Computed values

PBEsol at r2SCAN's lattice predicts that a complex of a N self-interstitial and Zr substituting for Al in wurtzite AlN (space group P63mc) (charge state -2, Cs symmetry) has a mean N–Al distance over 3 neighbors of the defect N atom in a 72-site cell with one k-point of 1.985 angstrom.